* MgGaAlS2Te2 (space group P1): DFT (r2SCAN) (remark: doubtful: two programs disagree under PBEsol) electron band mass 0.52 m_e
* Ti2GeO (space group R3m): DFT (PBEsol) incompressibility 172 GPa
* WCu5 (space group C2/m): DFT (r2SCAN) near-Fermi-level density of states (DOS, window half-width ≈ 0.2 eV) 0.641 states/eV per atom
* ZrAuCuIn (space group F-43m), lattice fixed to that of ZrIrCuIn: hybrid DFT (HSE06) computed band gap 0.0 eV
* wurtzite GaN (space group P63mc), +2% biaxial strain in the (11-20) plane: DFT (PBEsol) lowest q = 0 optical phonon frequency ν_opt (minus sign if imaginary) 135.6 1/cm, average electronic part of the relative permittivity 6.106, average lattice thermal conductivity at 300 K 175.6 W m-1 K-1, basal-plane (⊥ c) lattice thermal conductivity at T = 300 K 178.9 W m-1 K-1, phonon thermal conductivity along the c-axis at 300 K 168.9 W m-1 K-1, average lattice thermal conductivity of the isotopically pure crystal at 300 K 234.4 W m-1 K-1; vs observed: GaN (P63mc): thermal conductivity = 2 W/(cm K) (single crystal, 1e+18 carriers per cm³, in the basal plane, 298 K, n-type, laser flash); unstrained GaN (P63mc): electronic permittivity = 5.35, thermal conductivity = 200 W/(m K) (along c); unstrained GaN (wurtzite, P63mc): thermal conductivity = 2.2 W/(cm K) (300 K)
* Na3Sr3Zn3Bi2As (space group Imm2): DFT (PBEsol) incompressibility 30 GPa
* BeZn4Se2Te3 (space group Cm): PBE0 computed smallest direct gap 2.747 eV
* FeNiZn2 (space group P4/mmm): DFT (PBEsol) ΔEf -0.1 eV per atom
* HfSe2 (space group Pnma): HISS lowest q = 0 optical phonon frequency ν_opt (minus sign if imaginary) 22.57 1/cm
* AgCuSn (space group I4mm): DFT (PBEsol) C33 165.0 GPa, C44 37.44 GPa, Poisson's ratio (Hill) 0.420
* Cd2OSe (space group P3m1), at 1 gigapascals: MACE-MPA-0 (machine-learned potential) lowest q = 0 optical phonon frequency ν_opt (minus sign if imaginary) 36.63 1/cm
* Li2Nb2Se3S (space group P3m1): hybrid DFT (HSE06) lattice parameter a 3.452 angstrom, lattice constant c 13.40 angstrom, density ρ 5.630 g/cc, mean NN distance 2.574 angstrom
* Sc2IrCo (space group Fm-3m): DFT (PBEsol) net magnetization 0.1 μB per atom
* CsKGeCl6 (space group F-43m): mTASK computed band gap 3.9 eV
* SrYAuSTe2 (space group Cmcm): PET-OMAD-S+D3(BJ) (machine-learned potential) ΔEf -1.4 eV per atom
* WNi2 (space group Immm), -1% (001) biaxial strain: hybrid DFT (HSE06) near-Fermi-level density of states (DOS, window half-width ≈ 0.2 eV) 0.385 states/eV per atom, mean magnitude of the group velocity on the Fermi surface 6.309 10⁵ m/s, strain energy 4.097 meV per atom, mean biaxial stress (tension positive) -5.506 GPa